Calculated properties

amorphous SiO2 surface with an OH density of 4.1 nm⁻², RuO4 adsorbed on a full inhibitor layer of 1,3-dimethylimidazol-2-ylidene (bound by IMe + H* → C5H9N2*; 0.7 per nm²), cell footprint 1.45 nm², gas pressure set to 10 Pa; transition-state theory on rev-vdW-DF2//r2SCAN+rVV10 (remark: not checked against measurements; one patch of a glass that a learned potential made; the slab has a lower form; with estimated vibrations); log10 of the fractional coverage of physisorbed or chemisorbed intact molecules in equilibrium with the gas at 250 °C, not counting reactions: -7.2
NH3 adsorbate on Mo(321); detailed balance with unit sticking on RPBE//rev-vdW-DF2 (remark: the same calculation in rev-vdW-DF2 missed its lab check on binding energies); log10 k_des (s⁻¹) at 200 °C: 7.9; log10 k_des (s⁻¹) at 300 °C: 9.1; log10 k_des (s⁻¹) at 400 °C: 9.9
the reaction Ru(CH2C(CH)CH2)(cymene)* → Ru(cymene)* + CH2C(CH)CH2* on Ru(0001), cymene: p-cymene; rev-vdW-DF2 (remark: this method puts whole depositions too far uphill); ΔEr (each adsorbed species calculated separately): 0.12 eV
gaseous SiCl3(OSiH3)⁻, doublet, anion of: trichloro(siloxy)silane; ωB97X-D3(BJ); zero-point energy correction: 0.947 eV
gas-phase ligand-exchange reaction MoF6 + Zn(C2H5)2 → Mo(C2H5)F5 + Zn(C2H5)F; ωB97M-V//ωB97X-D3(BJ) (remark: not checked against measurements); activation enthalpy ΔH‡ at 298 K for the singlet pathway from isolated reactants: 35.8 kJ mol⁻¹
polar orthorhombic HfO2 (space group Pca2_1) with 12.5% of the cations replaced by La and 6.25% of the anions replaced by F, all stresses relaxed to zero, one SQS model Hf28La4O60F4, homogeneous (not domain-wall) switching with polar and spacer layers swapped; HSE06 on r2SCAN+rVV10 geometries (remark: another path to the same state is lower); calculated Eg (at the transition state): 6.2 eV
monoclinic hafnium oxide, Hg dopant on a Hf site, total magnetization (μB): 0 for q = +2, 1 for q = +1; DFT-HSE06; generalized coordinate change ΔQ, charge states +2/+1: 3.54 amu^½ Å; max. atomic displacement, +2/+1: 0.20 Å
substrate-free ZrO2 film with a thickness of 3 cation layers, cut parallel to the (111) plane of the polar Pca21 crystal, P ∥ c, 1×2 cell, 1 O²⁻ moved (P− face → P+ face) per 92 Å²; r2SCAN+rVV10 (remark: not checked against measurements); average metal–oxygen bond distance for O bonded to 2 cations at the positively poled surface: 2.01 Å; mean Bader charge of 2-coordinate oxygen at the positively polarised face: -1.26 e; average metal–oxygen bond distance for O bonded to 3 cations at the positively poled surface: 2.15 Å; mean Bader charge of 3-coordinate oxygen at the positively polarised face: -1.34 e; average metal–oxygen bond distance for O bonded to 4 cations at the positively poled surface: 2.22 Å; mean Bader charge of 4-coordinate oxygen at the positively polarised face: -1.35 e
wurtzite Al0.67Sc0.33N with Lu on 2.08% of the cation sites, stress-free, one quasi-random Al31Sc16LuN48 cell; DFT-PBEsol; clamped static relative permittivity perpendicular to the c axis: 10.07; c-axis static dielectric constant, strain-clamped: 14.05
the Pd adatom on Pd/Si-terminated Fe2P-type Pd2Si(10-10), ideal cut, lowest-energy termination; PBEsol + transition-state theory with r2SCAN vibrations (remark: the same calculation in r2SCAN missed its lab check on pure metals' adatoms; the vibrations may not be converged with the k-points; a lower path may exist; the crystal distorts easily, so it may depend on the cell; may be far off, as the crystal is nearly unstable); log₁₀(D⊥ / cm² s⁻¹) of the defect at 300 °C, perpendicular to [001]: -17.9; log10 of the mass-transfer surface diffusivity δs·Ds in cm^3/s across [001] at 100 °C, stoichiometric composition: -38.5; log10 of the mass-transfer surface diffusivity δs·Ds in cm^3/s across [001] at 300 °C, stoichiometric composition: -28.7; log10 of the mass-transfer surface diffusivity δs·Ds in cm^3/s across [001] at 400 °C, stoichiometric composition: -25.9
bare W(110) versus amorphous Al2O3 with 7.2 OH per nm², initial uptake of tetrakis(dimethylamido)hafnium after the inhibitor acetic acid (100 Pa; a full layer wherever it stays), precursor at 10 Pa; transition-state theory on r2SCAN+rVV10 (no better than guessing on published processes) (remark: this method missed its lab check on sticking probabilities; first steps on ideal surfaces, not a film's selectivity; one patch of a glass that a learned potential made; the slab has a lower form; this approach missed its lab check on selectivity; uptake on Al2O3 is rough; uptake on W(110) is rough); log10 of the W(110)/Al2O3 uptake rate ratio at 150 °C: -10.4; log10 of the W(110)/Al2O3 uptake rate ratio at 250 °C: -8.7; log10 of the W(110)/Al2O3 uptake rate ratio at 350 °C: -7.5
HfBr4/H/Si0.5Ge0.5(100)-(2×1) with 1 ML H, i.e. one H per surface dimer atom, non-dissociative adsorption, θ = 0.82 nm⁻²; RPBE-D3//r2SCAN+rVV10 (remark: not checked against measurements; one random arrangement of the alloy); Ead (negative values indicate attraction to the surface): -0.56 eV
H-terminated Si(001)-(2×1) apart from the reaction site, with one As atom in the nearest equivalent top-layer site not bonded to the reaction site, reaction Si2H6(g) → SiH3* + SiH3* (dissociative adsorption) at the two atoms of one dimer (bare Si and bare Si), no H on As, 2.36 nm² surface cell; r2SCAN+rVV10; Si-Si distance at the transition state (a bond that the reaction forms, shorter of two): 2.56 Å; Si-Si distance at the transition state (a bond that the reaction forms, longer of two): 2.92 Å; R(Si-Si) in the transition-state geometry, bond broken: 2.43 Å; lower bound on the size of the imaginary frequency along the reaction coordinate at the TS: 216 1/cm
the gas-phase dissociative electron attachment e⁻ + OsO2F → OsOF⁻ + O; PBE0-D3(BJ)//ωB97X-D3(BJ) (remark: not checked against measurements); 0 K thermochemical limit for the reaction: 3.39 eV
cleavage of adsorbed HCN into adsorbed CH and N on PtSi(011); non-spin-polarized r2SCAN+rVV10//rev-vdW-DF2 (remark: the same calculation in rev-vdW-DF2 missed its lab check; these minima needn't be the lowest); forward barrier height from the neighbouring reactant-side minimum to the transition state: 0.677 eV; reverse activation barrier from the local minimum immediately after the transition state: 1.106 eV
bare Cu(111), surface Cu atom (bonded to 9 Cu, and to Hf of the adsorbate; 0.1 Å below the adsorbate-free surface's top heavy atom; one of 2 alike) beside intact adsorbed HfF4, coverage 1.14 per nm²; RPBE ΔSCF on r2SCAN+rVV10 geometries (remark: its lab check passed, but had no case like this); EB(Cu 2p3/2) (EF = 0, calibrated to one experimental line): 932.80 eV; Cu 2p3/2 BE shift from the substrate signal: -0.01 eV
process InF2I(g) + e⁻ → InFI(g) + F⁺(g) + 2e⁻; CCSD(T)//ωB97X-D3(BJ) (remark: not checked against measurements); 0 K thermochemical limit for the reaction: 21.80 eV
Ir (iridium) in Fm-3m, randomly distributed substitutional Si on Ir sites, 12.0 defects per 100 lattice sites, static lattice, directionally averaged; LDA + Kubo-Greenwood on PBEsol geometries (remark: not checked against measurements); residual resistivity ρ0: 56.5 μΩ cm; specific residual resistivity of the defects ρ0/c: 4.7 μΩ cm per % of sites
rhombohedral aluminum fluoride; r2SCAN+rVV10//rev-vdW-DF2 (remark: not checked against measurements); ΔHf(298 K) from Al(s) and F2(g, 1 bar), harmonic approximation: -3.890 eV/atom
low-density a-InGaZnO4 (ρ = 5.24 g/cm³), Zn atom (neighbours O at 1.85, 1.90 and 2.06 Å; nearest metal Ga at 2.97 Å; 6.06 Å from the defect) at an O vacancy (charge +1; the missing O was bonded to 2 In and 1 Ga; nearest metals In at 2.4 Å, In at 2.5 Å, Ga at 3.1 Å, Ga at 3.1 Å and In at 3.5 Å); LAK on r2SCAN geometries (remark: not checked against measurements; a learned potential made the glass; the isotropic part lacks core polarization; this form is never the stable one in HSE06); Fermi contact term a_iso for ⁶⁷Zn: 65.9 MHz; ⁶⁷Zn hyperfine principal value (smallest in magnitude): 56.3 MHz; zinc-67 principal hyperfine parameter A of intermediate magnitude: 62.2 MHz; ⁶⁷Zn HFC tensor principal value of greatest magnitude: 79.2 MHz
clean monoclinic WO3(001), ordered monolayer of the thiol C18H38S (R-SH → RS* + H*, R = octadecyl, H* on a surface anion), 3.69 molecules/nm², 2 per cell; rev-vdW-DF2 (remark: this kind of calculation missed its lab check; such changes were mostly too negative; protons moved, so the layer isn't quite the equation's product); work function change upon coating (vacuum level shift, no band bending): -1.84 eV
amorphous In-Ga-Zn-O (In:Ga:Zn = 2:1:1), O atom (bonded to 3 In; 3.16 Å from the defect) at an O vacancy holding one H (charge -1; as H on metal; the missing O was bonded to 3 In and 1 Zn; nearest metals Zn at 1.9 Å, In at 2.2 Å, In at 2.2 Å, In at 2.8 Å and Zn at 3.5 Å); HSE06 on r2SCAN geometries (remark: such values missed their lab check; a learned potential made the glass; it may ionize in a larger cell; metals trap two of the electrons, and in HSE06 such forms are almost never as stable as charge +1); ¹⁷O quadrupolar coupling constant C_Q: 5.33 MHz
C2H7NO in an aqueous medium, singlet, protonated at alcohol O; ligand, in any protonation state: ethanolamine; B3LYP-D4/C-PCM with 12 explicit outer waters; average number of H-bonds donated to outer-shell waters: 1.3; average number of hydrogen bonds accepted from outer-sphere water molecules: 2.7
the gas-phase insertion Al(CH3)3 + SiCl2 → Al(SiCl2CH3)(CH3)2; ωB97X-D3(BJ); bond length r(Al–C) (reactant 1, reacting bond): 1.96 Å; Al–C Mayer bond order in the first reactant (reacting bond): 1.05; Hirshfeld charge of Al in the first reactant: 0.59 e